Computed values

## largely disordered IrTi in contact with amorphous HfO₂, with 2 O/nm² at the interface
DFT-r2SCAN results
remark: a learned potential made the glass
work function of the parted electrode: 4.186 eV
unrelaxed work of separation: 4.614 J/m²

## amorphous B₂Ba₂O₅ on top of GaN
dielectric-dependent PBE0 results
remark: a learned potential made the glass
calculated insulator gap: 5.953 eV

## HfGe₂/BeTe(110) stack
r2SCAN with HSE06 band edges results
remark: this method failed a lab check: a barrier's change between two contacts on one III–V crystal; this method failed a lab check: a barrier's change between two nitrides or other such compounds on Si or Ge
electron barrier: 1.69 eV
hole barrier: 0.72 eV

## Mo0.5W0.5Se2 on WSe2
r2SCAN+rVV10 results
binding energy: 17.46 meV/Å²
spacing: 3.538 Å
interface dipole: 0.03 eV

## P3̄m1 Sb₂Te(0001)/Pm3̄m RbCaF₃(100) junction
r2SCAN+rVV10 results
shortest distance across: 3.41 Å
interface dipole: 0.13 eV

## zinc blende-type BN(110)/Cu(111) interface
r2SCAN+rVV10 results
remark: this method failed its lab check
work of separation: 1.08 J/m²
work of adhesion (at most twice the metal's surface energy): 1.08 J/m²
contact angle: 115 degrees
measured: Cu on BN (cubic): work of adhesion = 0.127 J/m² (polycrystal, liquid metal, high pressure high temperature contact, from solidified droplets, wetting angle)

## Cr₃Ge/6H-SiC(0001̄) stack
DFT-r2SCAN results
interface energy: 2.42 J/m²

## monolayer TiS₃ on an As(011̄2) electrode
r2SCAN+rVV10 results
unrelaxed work of separation: 0.381 J/m²
spacing: 3.329 Å
work function of the contact: 4.646 eV
change of vacuum level on adding the sheet: 0.372 eV

## C2/m Ni₃Sn₄(001)/Fm3̄m CsH(100) stack
r2SCAN+rVV10 with HSE06 band edges results
remark: this method failed a lab check: a barrier's change between two metals on one substrate
electron barrier: 0.92 eV
hole barrier: 2.30 eV

## Y₃Si₅/InAlP₂(001) stack
r2SCAN with HSE06 band edges results
remark: this method failed a lab check: a barrier's change between two contacts on one III–V crystal; this method failed a lab check: a barrier's change between two nitrides or other such compounds on Si or Ge
electron barrier: 1.08 eV
hole barrier: 1.15 eV

## substitutional In on Ge or Si sites at the Ge/Si(001) interface, 1.69×10¹⁴ cm⁻²
DFT-r2SCAN results
energy relative to the main interface site (in place of Si, in the interior of Si): 0.53 eV
energy relative to the main interface site (in place of Si, in the sixth atomic layer of Si): 0.51 eV
energy relative to the main interface site (in place of Si, in the third atomic layer of Si): 0.43 eV
energy relative to the main interface site (in place of Si, in the second atomic layer of Si): 0.41 eV
energy relative to the main interface site (in place of Si, in the first atomic layer of Si): 0.23 eV
energy relative to the main interface site (in place of Ge, in the first atomic layer of Ge): 0.20 eV

## YSi/diamond(111) stack
DFT-r2SCAN results
interface energy: 3.11 J/m²

## P21/c ZnAs2(100) on F-43m ZnSe(100)
r2SCAN+rVV10 with HSE06 band edges results
valence offset (film less substrate): 0.54 eV
conduction offset (film less substrate): -0.92 eV

## LuPS₄ bilayer
r2SCAN+rVV10 results
normal stiffness: 38.4 GPa/nm
shear stiffness: 14.0 GPa/nm
gap between the layers' outermost nuclei: 1.716 Å

## Ga-doped NiGe(101)/Ge(111) interface (Ga on Ge site), 1.79×10¹⁴ cm⁻²
DFT-r2SCAN results
remark: an idealized interface; this method failed its lab check
energy relative to the main interface site (in place of Ge, in the third atomic layer of NiGe): 0.12 eV
energy relative to the main interface site (in place of Ge, in the interior of NiGe): 0.30 eV

## baddeleyite-type ZrO₂(111)/Cd(0001) interface
r2SCAN+rVV10 results
spacing: 2.32 Å